Calculated properties

hafnon (hafnium(IV) silicate), titanium in an interstitial position (Tiᵢ) / DD-RSH-CAM / distance from the Ti atom to its nearest neighbour, O (charge -3) 2.03 Å